1. Cu2Zn0.917Mg0.083SiSe4 (Pmn21, #31), random solid solution: hybrid DFT (HSE06) calculated band gap 1.70 eV
2. HfCrC (P-62m, #189), (0001) surface plane, terminated by Hf3C over Cr3C2: DFT (r2SCAN) work function Φ 3.73 eV
3. Ta2GaC (R3m, #160), (01-12) surface plane, terminated by Ga over Ta and, on the other side, terminated by Ta over C, Ta and Ga: DFT (r2SCAN) average surface energy 2.16 J/m^2, average of the principal surface stresses (mean of both faces, tension positive) 1.3 N/m
4. H-LaBO3 (P21/m), (11-1) surface, ending in O over O and O: DFT (r2SCAN) perpendicular relaxation of the outermost oxygen atoms away from the slab's central plane -0.08 Å
5. Al5C3N (P63mc), neutral C vacancy, site 2b at 1/3 2/3 0.98, C-rich: DFT (r2SCAN) change in net magnetisation 0.0 Bohr magnetons
6. C12H12Br2HgN2 (P-1): r2SCAN+rVV10 mean atomic volume 11.3 A^3/atom
7. Cu3PSe4 (I-42m), Li on Cu's site, site 2a at 0 0 0, in the growth that favours it most: r2SCAN with HSE06 band edges ΔEf(q = 0) with the Fermi energy at the VBM 0.08 eV
8. MnGa4 (Im-3m, #229), neutral vacant Ga site, Ga-rich conditions: DFT (r2SCAN) E_form 1.85 eV
9. monoclinic zirconia, complex of a H interstitial defect and a Sr substitutional on Zr: hybrid DFT (HSE06) pairing energy for Sr_Zr^2- + H_i^+ → (Sr_Zr-H_i)^- (positive means attraction) 0.68 eV, pairing energy for Sr_Zr^2- + H_i^- → (Sr_Zr-H_i)^3- (positive means attraction) -0.07 eV
10. delta-titanium nitride, (100) surface plane, terminated by TiN over TiN: DFT (r2SCAN) surface energy 1.52 J/m^2
11. AgInxAl1−xO2 (x = 0.1) (R-3m, #166), random solid solution: hybrid DFT (HSE06) calculated band gap 2.67 eV
12. SiTe2 (Ibam), (100) surface, ending in Te over Si, from the bulk band edges: hybrid DFT (HSE06) VBM depth below vacuum 5.38 eV